Calculated properties

crystal; system; theory; remark; result
N/InP(110) with 4.1 N atoms nm⁻² adsorbed on the originally clean surface; surface unit cell of 1.47 nm²; r2SCAN+rVV10; a rebuilt layer, which a real surface needn't reach; "mean Bader charge (added N bonded to 2 P, with at least one of those over 0.6 Å above it) -2.08 e; mean N-P bond length (added N bonded to 2 P, with at least one of those over 0.6 Å above it) 1.642 Å"
initially bare AlN(10-10), after adsorbing 8.6 Cl per nm²; 0.93 nm² cell; r2SCAN+rVV10; a rebuilt layer, which a real surface needn't reach; "mean Bader charge (added Cl bonded to 2 Al) -0.85 e; mean Cl-Al bond length (added Cl bonded to 2 Al) 2.326 Å"
F-substituted anatase TiO2(001), with 5.5 O/nm² of the initially bare surface replaced by 2 F per O; surface unit cell of 1.28 nm²; r2SCAN+rVV10; the starting surface has a lower form; "mean Bader charge (added F bonded to 1 Ti) -0.58 e; mean F-Ti bond length (added F bonded to 1 Ti) 1.748 Å"
TiSi2(C54)(001), rearranged from the bare surface, at 0.6 adsorbed Br per nm²; surface unit cell of 1.57 nm²; r2SCAN+rVV10; a rebuilt layer, which a real surface needn't reach; "mean Bader charge (added Br bonded to 2 Ti) -0.67 e; mean Br-Ti bond length (added Br bonded to 2 Ti) 2.602 Å"
restructured bare (001) surface of monoclinic ZrO2 following exchange of 0.9 oxygen atoms per nm² for 2 Br apiece; surface unit cell of 1.07 nm²; r2SCAN+rVV10; -; "mean Bader charge (added Br bonded to 2 Zr) -0.68 e; mean Br-Zr bond length (added Br bonded to 2 Zr) 2.785 Å"
initially bare Ir(111), after adsorbing 15.7 O per nm²; 0.76 nm² cell; r2SCAN+rVV10; a rebuilt layer, which a real surface needn't reach; "mean Bader charge (added O bonded to 3 Ir) -0.80 e; mean O-Ir bond length (added O bonded to 3 Ir) 2.009 Å"
previously adsorbate-free (10-10) face of GaN loaded with 6.1 HBr per square nanometer; surface unit cell of 0.99 nm²; r2SCAN+rVV10; -; "mean Bader charge (added H bonded to 1 N) 0.41 e; mean H-N bond length (added H bonded to 1 N) 1.026 Å"
Ru(10-10) slab, initially bare, with Br surface coverage of 4.4 atoms per square nanometre; surface unit cell of 0.92 nm²; r2SCAN+rVV10; r2SCAN+rVV10's magnetism here may be an artefact; "mean Bader charge (added Br bonded to 2 Ru) -0.36 e; mean Br-Ru bond length (added Br bonded to 2 Ru) 2.516 Å"
initially bare hexagonal La2O3(0001), after replacing 0.8 O per nm² by 2 Cl each; 1.20 nm² cell; r2SCAN+rVV10; -; "mean Bader charge (added Cl bonded to 3 La) -0.78 e; mean Cl-La bond length (added Cl bonded to 3 La) 3.010 Å"
restructured clean β-Si3N4(0001) after a surface uptake of 0.7 HF nm⁻²; surface unit cell of 1.50 nm²; r2SCAN+rVV10; -; "mean Bader charge (added H bonded to 1 N) 0.41 e; mean H-N bond length (added H bonded to 1 N) 1.015 Å"
initially bare rutile SnO2(110), after replacing 7.0 O per nm² by S; surface unit cell of 1.29 nm²; r2SCAN+rVV10; sensitive to the slab's thickness; "mean Bader charge (added S bonded to 3 Sn) -0.87 e; mean S-Sn bond length (added S bonded to 3 Sn) 2.537 Å"
H-terminated diamond(100)-(2×1), one H per dimer atom, after adsorption of 2.0 HF per nm²; surface unit cell of 1.01 nm²; r2SCAN+rVV10; a rebuilt layer, which a real surface needn't reach; "mean Bader charge (added F bonded to 1 C) -0.69 e; mean F-C bond length (added F bonded to 1 C) 1.432 Å"
(100) face of cubic TaN carrying 5.2 adsorbed oxygen atoms per nm², with no adsorbates beforehand; surface unit cell of 0.77 nm²; r2SCAN+rVV10; "a rebuilt layer, which a real surface needn't reach; the starting surface has a lower form"; "mean Bader charge (added O bonded to 2 Ta) -1.17 e; mean O-Ta bond length (added O bonded to 2 Ta) 1.909 Å"
initially bare α-Al2O3(0001), after replacing 5.1 O per nm² by S; surface unit cell of 1.37 nm²; r2SCAN+rVV10; a rebuilt layer, which a real surface needn't reach; "mean Bader charge (added S bonded to 3 Al) -1.57 e; mean S-Al bond length (added S bonded to 3 Al) 2.349 Å"
initially clean m-WO3(001) with an adsorbed HCl density of 3.7 × 10¹⁴ cm⁻²; surface unit cell of 1.08 nm²; r2SCAN+rVV10; -; "mean Bader charge (added Cl bonded to 1 W) -0.58 e; mean Cl-W bond length (added Cl bonded to 1 W) 2.475 Å"
Ta(110) slab, initially bare, with O surface coverage of 19.6 atoms per square nanometre; surface unit cell of 0.92 nm²; r2SCAN+rVV10; a rebuilt layer, which a real surface needn't reach; "mean Bader charge (added O bonded to 5 Ta, with at least one of those over 0.6 Å above it) -1.37 e; mean O-Ta bond length (added O bonded to 5 Ta, with at least one of those over 0.6 Å above it) 2.143 Å"